Formula	Symmetry	Method	Result
Cu10HfY	No. 47	DFT (r2SCAN)	Drude plasma frequency 5.00 eV; r.m.s. Fermi speed 4.67 ×10⁵ m/s; product of resistivity and mean free path 9.91 ×10⁻¹⁶ Ω m²; ω_p,min 4.23 eV; ω_p,max 6.24 eV; ρ × λ (best axis) 6.74 ×10⁻¹⁶ Ω m²
Ti2Mo	C2/m	DFT (r2SCAN)	hyperbolic spectral bandwidth Δ(ħω) 0.00 eV; mean imaginary dielectric constant ε₂ due to interband transitions at wavelengths of 800 to 2500 nm 50